Calculated properties

| Crystal | Case | Method | Remark | net Co atom uptake per ALD cycle at 400 °C [atoms/nm²] | net Si atom uptake per ALD cycle at 400 °C [atoms/nm²] |
|---|---|---|---|---|---|
| thermal ALD of CoSi on Co/Si-terminated CoSi(100) from CoCl2, then SiH2Cl2 | doses: 10 Pa for 2 s then 100 Pa for 10 s, with 5 s purges | a mean-field microkinetic model on rev-vdW-DF2 (worse than guessing on published processes) | this model missed its lab check; growth from the precursor alone may be false; some by-products' volatility is assumed; unlimited, CVD-like growth from an endless supply of gas, off the film's composition; the amount may depend on the film's assumed reach | 40 | 80 |
| Co(CH2CHCH2)(CO)3/SiH3Cl thermal ALD of CoSi2 (Co(CH2CHCH2)(CO)3 dosed first) on Si-terminated CoSi2(111) | doses: 10 Pa for 2 s then 100 Pa for 10 s, with 5 s purges | a mean-field microkinetic model on r²SCAN+rVV10//rev-vdW-DF2 (worse than guessing on published processes) | this model missed its lab check; growth from the precursor alone may be false; the model has no sink for the precursor's carbon, so any that stays limits growth; some by-products' volatility is assumed; saturation is unsure, as dense layers rebuild the surface; unlimited, CVD-like growth from an endless supply of gas, with solid C favoured | 7.2 | 14 |